DFT results

[GGA-PBEsol] monoclinic In2Ni3Pd2 in #12, +3% shear strain between [100] and [010]: electronic density of states near the Fermi level (within about 0.2 eV) = 0.708 states/eV per atom, energy relative to the unstrained structure = 2.671 meV/atom, τ_shear = 2.042 GPa
[mTASK] TaMo3S8 in Imm2: calculated band gap = 0.00 eV